Computed values

Compound  Symmetry  System  Method  Result
AsP  -  Ge substituting for As in a sheet, 25% Ge  HSEsol  calculated ε(lowest unoccupied) − ε(highest occupied) 0.000 eV
EuMg2H6  P4/mmm, tetragonal  -  DFT-PBEsol  calculated ε(lowest unoccupied) − ε(highest occupied) 0.000 eV
La2NiRuO6  P21/c, monoclinic  Fe substituting for Ni, 1 of 4 replaced  DFT-r2SCAN  calculated ε(lowest unoccupied) − ε(highest occupied) 0.000 eV
ordered AlAs0.25Sb0.75  I-42m, tetragonal  neutral Sb vacancy (site 3 of 3), 32-atom supercell  DFT (LDA)  calculated ε(lowest unoccupied) − ε(highest occupied) 0.000 eV
HgZn7S7Te  Pm  Ag substituting for Zn (site 7 of 7), 1 in 14  DFT-r2SCAN  calculated ε(lowest unoccupied) − ε(highest occupied) 0.000 eV
Pb4SSe3  Imm2  neutral Pb-on-Se antisite (site 2 of 2), 32-atom cell  DFT-PBEsol  calculated ε(lowest unoccupied) − ε(highest occupied) 0.000 eV
InAl3P3Sb  R3m, rhombohedral  neutral Al vacancy (next to 1 P and 3 Sb), 32-atom supercell  DFT-r2SCAN  calculated ε(lowest unoccupied) − ε(highest occupied) 0.000 eV
LaBiAl2O6  R3, rhombohedral  neutral O vacancy (site 2 of 2), 40-atom supercell  DFT-PBEsol  calculated ε(lowest unoccupied) − ε(highest occupied) 1.313 eV
ordered Ta0.5Nb0.5P  C2, monoclinic  -  mBJ  calculated ε(lowest unoccupied) − ε(highest occupied) 0.000 eV
ordered Mg0.25Zn0.75O  Pmc21, orthorhombic  N substituting for O (site 1 of 4), 6.25% N substitution  DFT-HSE06  calculated ε(lowest unoccupied) − ε(highest occupied) 1.875 eV; total spin moment per cell 1 Bohr magnetons; largest atomic spin magnetic moment 0.678 Bohr magnetons
CsZn4P3  P4/mmm, tetragonal  Cd substituting for Zn, 1 of 16 replaced  DFT-PBEsol  calculated ε(lowest unoccupied) − ε(highest occupied) 0.054 eV
2H-molybdenum(IV) sulfide  P63/mmc, hexagonal  Si substituting for S, 1 of 16 replaced  DFT (LDA)  calculated ε(lowest unoccupied) − ε(highest occupied) 0.056 eV